DFT results

Nb2O4BrCl in Pmn21 / G0W0 from r2SCAN / bandgap calculated with G0W0: 3.50 eV
Mg2Cu3Ga in R-3m / DFT (r2SCAN) / calculated E_gap: 0.00 eV
Pt3Sn on Ru(0001) at 160 °C and 100 Pa / PBE / lowest second-layer exchange energy: 1.07 eV / O + H reaction barrier: 0.47 eV / Ea(OH + H): 0.34 eV / log10 of the surface cleaning time in seconds: -0.09
HoNi4As2 (holmium nickel arsenide) in P4_2/mnm / DFT (r2SCAN) / density: 9.49 g/cc / DOS at the Fermi level: 0.70 per eV per atom
LiOsP (lithium osmium phosphide) in P4/nmm / r2SCAN+rVV10 / average volume per atom: 15.1 A^3/atom
KSrFe4As4 (potassium strontium iron arsenide) in P4/mmm / DFT (r2SCAN) / density: 5.19 g/cc / E_coh: 3.78 eV atom⁻¹ / DOS at the Fermi level: 0.56 per eV per atom
Rh-Cu-Sn compound Rh3CuSn2 in P-3m1 / DFT (r2SCAN) / density: 10.97 g/cc / signed distance to the hull of all other phases (positive above): 43 meV atom⁻¹ / E_coh: 4.79 eV atom⁻¹ / DOS at the Fermi level: 0.71 per eV per atom
HfOS in P2_13 / DD-r2SCANH with spin-orbit coupling / energy by which the lowest direct gap exceeds the band gap with the DD-r2SCANH functional: 0.81 eV